Computed values

a-InZnO (In:Zn = 1:1), O atom (bonded to 3 In at 2.03 to 2.17 Å), melt-quench model no. 1, without defects | r2SCAN (remark: such values missed their lab check; a learned potential made the glass) | oxygen-17 quadrupolar coupling C_Q: 6.13 MHz | EFG asymmetry parameter η: 0.18
gaseous RuH(PF3)3⁻, singlet, anion of: hydridotris(trifluorophosphine)ruthenium | ωB97X-D3(BJ) | Ru Hirshfeld charge: -0.10 e | H Hirshfeld charge: -0.13 e | least positive Hirshfeld charge on one trifluorophosphine ligand: -0.28 e | most positive Hirshfeld charge on one trifluorophosphine ligand: -0.22 e
vacuum-separated ZrO2 (-111) slab containing 6 cation layers and constructed from the monoclinic structure (space group P21/c), bare, doped with 1 Ge for Zr per 44 Å² cell, dopants in the middle layers | one-shot HSE06 on r²SCAN+rVV10 orbitals and geometries (remark: not checked against measurements; the k-mesh can miss a band edge) | energy from the valence band maximum to the vacuum level (average of both surfaces): 7.57 eV | electron affinity referenced to the mean vacuum level of the two surfaces: 2.67 eV | calculated bandgap energy (counting any surface states): 4.90 eV
Pd2Sb in Cmc21, r2SCAN structure, axes a < c < b | HSE06 | specific Sharvin conductance, (001) plane: 0.241 ×10¹⁵ S/m² | specific Sharvin conductance, (100) plane: 0.269 ×10¹⁵ S/m² | specific Sharvin conductance, (010) plane: 0.246 ×10¹⁵ S/m² | specific Sharvin conductance, (110) plane: 0.269 ×10¹⁵ S/m² | specific Sharvin conductance, (101) plane: 0.263 ×10¹⁵ S/m² | specific Sharvin conductance, (011) plane: 0.244 ×10¹⁵ S/m²
wet-etch step in which HCl in water breaks the Si-O bond of the SiO2 cluster model Si(OH)2F-OSiH3, 3 additional explicit water molecules, 1 M preassociated etchant, direct pathway without adduct formation | PBE0-D3(BJ)/SMD//B3LYP-D4 (remark: this method missed its lab check) | G_rel of the reactant complex (RC) at 25 °C, with the infinitely separated reactants set to zero: 7.5 kJ mol⁻¹ | Gibbs energy of activation Δ‡G with respect to the separate reactants (Si-Cl forms as Si-O breaks, transfer of 2 H, T = 25 °C): 91.3 kJ mol⁻¹ | Gibbs free energy of the product complex relative to the separated reactants at 25 °C: 55.9 kJ mol⁻¹
Mo(110) whose terrace holds 3.6 F atoms per nm², etch step *MoOF2 + *F → MoOF3(g) (the Mo is an adatom, and takes F from the terrace), simulation cell with a 1.12 nm² cross-section parallel to the surface | transition-state theory on rev-vdW-DF2//r²SCAN+rVV10 (remark: not checked against measurements; the products lie above the transition state) | log10 of the rate constant of the barrier-crossing step at 25 °C, with k in s⁻¹: 5.4 | log10 of the rate constant of the barrier-crossing step at 250 °C, with k in s⁻¹: 8.4 | log10 of the rate constant of the barrier-crossing step at 600 °C, with k in s⁻¹: 10.0
Si32C16O48H32 model of organosilicate glass (SiCOH) in which one bridge in four is CH2, reaction Si-C + NH3 → Si-NH2 + H-C of one molecule with one Si-C bond, lowest value found among bonds of this type | r²SCAN+rVV10 (remark: this method missed its lab check on reaction energies; the glass is a bond-switching model) | reaction energy relative to the gas-phase molecule and the pristine glass (negative = exothermic): -0.66 eV
bare W(110) slab, O atom (bonded to C, and to 2 W of the surface) of intact adsorbed acetic acid, adsorption density 0.88 nm⁻² | RPBE ΔSCF on r²SCAN+rVV10 geometries (remark: its lab check passed, but had no case like this; at best metastable, as a reacted form is lower) | binding energy Eb of the oxygen 1s level with respect to the Fermi energy after calibration to one experimental line: 531.61 eV
GaN in F-43m, hexagonal stacking inclusion, four layers thick, on (111), for the two interfaces together | LDA on r²SCAN geometries (remark: not checked against measurements) | fault energy per unit area: -82.5 mJ/m²
amorphous In-Ga-Zn oxide (In:Ga:Zn = 2:1:1), O atom (bonded to 2 In and 1 Zn; to 2 In, 1 Ga and 1 Zn without the defect; 2.85 Å from the defect) at an O vacancy (charge +2; the missing O was bonded to 4 In; nearest metals In at 2.1 Å, In at 2.5 Å, In at 2.6 Å, In at 2.7 Å and Zn at 3.6 Å) | r2SCAN (remark: not checked against measurements; a learned potential made the glass; without the cell's charged background, about 0.2 eV higher per unit of positive charge; with the core hole its sign may differ) | O 1s XPS binding energy shift (initial-state approximation) referenced to the mean of all O sites in the defect-free film: -0.20 eV | O 1s binding energy shift in the initial-state approximation, relative to the same atom without the defect: 0.08 eV
free-standing SnO2(100) thin film (rutile, P42/mnm, 8 cation layers), adsorbate-free | PBEsol on r²SCAN+rVV10 geometries (remark: not checked against measurements) | E_surf (mean of both faces): 1.27 J m-2 | formation energy from the bulk rutile polymorph (P42/mnm): 300.3 meV per cation | absolute vacuum-level difference between the two surfaces: 0.01 eV
structurally rearranged fluorine-bearing amorphous HfO2 with 5.0 oxygen atoms per square nanometer each replaced by 2 F, removal of one surface atom as HfF4(g), simulation cell with a 1.20 nm² cross-section parallel to the surface | rev-vdW-DF2//r²SCAN+rVV10 (remark: not checked against measurements; a rebuilt layer, which a real surface needn't reach; an upper bound; one patch of a glass that a learned potential made) | removal energy of the most easily removed site found, with surface species providing any ligands: 2.64 eV
amorphous MoO3 with 4.1 OH per nm² (a model of molybdenum's native oxide) versus methylated amorphous SiO2 (a model of SiOCH), with 2.8 Si-CH3 and 1.4 OH per nm², initial uptake of tricarbonyl(2,3-dimethylbutadiene)ruthenium with no inhibitor, at 10 Pa precursor | transition-state theory on optB88-vdW//r²SCAN+rVV10 (no better than guessing on published processes) (remark: r2SCAN+rVV10 missed its lab check on sticking probabilities; first steps on ideal surfaces, not a film's selectivity; one patch of a glass that a learned potential made; the limits are for a further step that takes 1 s or no time; the slab may have a lower form; this approach missed its lab check on selectivity; uptake on SiOCH may be too low; uptake on oxidised Mo is rough) | lower-bound log₁₀ uptake-rate ratio, oxidised Mo/SiOCH, at 150 °C: 5.9 | lower-bound log₁₀ uptake-rate ratio, oxidised Mo/SiOCH, at 250 °C: 5.0 | lower-bound log₁₀ uptake-rate ratio, oxidised Mo/SiOCH, at 350 °C: 4.4 | upper limit of log10 of the uptake rate on oxidized Mo over that on SiOCH at 150 °C: 8.8 | upper limit of log10 of the uptake rate on oxidized Mo over that on SiOCH at 250 °C: 9.2 | upper limit of log10 of the uptake rate on oxidized Mo over that on SiOCH at 350 °C: 8.9
Cl atom elimination from SnCl2(NH2) upon gas-phase electron capture to leave the SnCl(NH2)⁻ anion | ωB97M-V//ωB97X-D3(BJ) (remark: not checked against measurements) | 0 K thermochemical threshold energy: 1.08 eV
H-terminated Si(100)-(2×1) (one H per dimer atom), C atom (in C9H24HfN3; bonded to 3 H and C; one of 3 alike) of the adsorbed product of the step Si-H* + Hf(NEtMe)4 → Si-Hf(NEtMe)3* + HNEtMe, adsorption density 0.85 nm⁻² | PBEsol ΔSCF on r²SCAN+rVV10 geometries (remark: not checked against measurements; the product may have lower forms) | shift in C 1s binding energy from that of C bonded to 3 H and another C in tetrakis(ethylmethylamino)hafnium vapour: -0.02 eV
amorphous mixed oxide of indium, gallium and zinc in the atomic proportions 1:3:6, Zn atom (neighbours O at 1.94, 2.00, 2.11, 2.28 and 2.41 Å; nearest metal Ga at 2.93 Å; 4.37 Å from the defect) at an O vacancy (charge +1; the missing O was bonded to 2 Ga and 1 Zn; nearest metals Ga at 1.8 Å, Zn at 2.2 Å, Ga at 2.3 Å, Zn at 3.1 Å and Ga at 3.1 Å) | LAK on r²SCAN geometries (remark: a learned potential made the glass; it may ionize in a larger cell; this form is never the stable one in HSE06) | s-projected atomic spin population (PAW sphere): 0.004 electrons | l = 1 projected spin population in the atom's PAW augmentation sphere: 0.000 electrons | local d spin magnetization in the PAW sphere: 0.000 electrons
InGaZnO4 (amorphous, quench rate = 270 K/ps), O atom (bonded to 1 In and 2 Ga; 2.75 Å from the defect) at an O vacancy (charge 0; the missing O was bonded to 2 In and 1 Zn; nearest metals Zn at 1.7 Å, In at 1.8 Å, In at 2.3 Å, Ga at 3.2 Å and Ga at 3.2 Å) | r2SCAN (remark: not checked against measurements; a learned potential made the glass; with the core hole its sign may differ) | O 1s XPS binding energy shift (initial-state approximation) referenced to the mean of all O sites in the defect-free film: -0.14 eV | O 1s binding energy shift in the initial-state approximation, relative to the same atom without the defect: -0.12 eV
[Fe(C10H12N2O8)(H2O)]⁻ dissolved in water, pentagonal bipyramidal, sextet, ligand bound by 2 amine N and 4 carboxyl O; ligand, in any protonation state: ethylenediaminetetraacetate | B3LYP-D4/C-PCM with no outer waters (remark: a ligand is largely a radical, so the oxidation state is only formal) | highest harmonic vibrational frequency: 3840 1/cm
fluorinated (-111) facet of m-ZrO2 carrying 18.0 F per square nanometre, ligand transfer F* + BCl3 → Cl* + BFCl2, which hands Cl to a top Zr atom (originally bonded to 5 F and 3 O; already with 2 Cl in place of as many F), simulation cell with a 1.33 nm² cross-section parallel to the surface | r²SCAN+rVV10 (remark: a surface atom is also pulled from its site; the starting surface has a lower form; the surface is metastable, as it has a lower form) | change in zero-point energy from the separated reactants to the separated products: 0.01 eV
single gas-phase pair of neutral Sc and Tc atoms, lowest-energy state found, zero impact parameter, as a function of c.m. collision energy | scalar-relativistic MP2 (remark: not checked against measurements) | r_min at 100 eV: 1.003 Å | r_min at 300 eV: 0.800 Å | r_min at 1000 eV: 0.579 Å
removal of one chlorine atom from an isolated ZnCl(OH) molecule to leave Zn(OH) | ωB97M-V//ωB97X-D3(BJ) (remark: not checked against measurements) | dissociation energy at 0 K: 4.50 eV
AlHI2(ads) on Al3Sc(111) with Al/Sc termination | r²SCAN+rVV10//rev-vdW-DF2 (remark: the same calculation in rev-vdW-DF2 missed its lab check; some starts fell apart, so it may be short-lived) | E_ads (negative if bound): -2.29 eV | formation energy with Al(s), HI(g) and H2(g) as reference states: -3.74 eV
substitutional Sn on an In site near the amorphous HfO2/amorphous In3GaZn2O8 interface, 3.1 Å into the a-In3GaZn2O8 from interface 1 | HSE06 (remark: one site in one model; shallow levels aren't counted) | lowest-formation-energy charge state across the whole amorphous In3GaZn2O8 band gap: 1 e
reaction Cu(P(CH3)3)(acac)(g) + 3/2 [AlCl3]2(g) + 7/2 H2(g) → CuAl2(s) + Al(acac)Cl2(g) + P(CH3)3(g) + 7 HCl(g), acac: acetylacetonate | RPBE//rev-vdW-DF2 (remark: this method missed its lab check, putting depositions too far uphill) | reaction energy (electronic): 5.43 eV | Gibbs reaction energy at 200 °C, all gases at 1 bar each: 3.31 eV | Gibbs reaction energy at 300 °C, all gases at 1 bar each: 2.89 eV | Gibbs reaction energy at 400 °C, all gases at 1 bar each: 2.47 eV